Calculated properties

formula	symmetry	functional	result
ZrV₂	#139	r²SCAN	density of states within about 0.2 eV of the Fermi level 1.171 states/eV per atom; mean Fermi velocity 2.690 10⁵ m/s; Drude plasma energy (mean over directions) 4.204 eV; Drude plasma energy (in the basal plane) 4.446 eV; Drude plasma energy (along c) 3.671 eV; resistivity times mean free path, ρλ (mean over directions) 8.799 10⁻¹⁶ Ω m²
Ba₂CuO₂F₂	#139	TM	density of states within about 0.2 eV of the Fermi level 0.107 states/eV per atom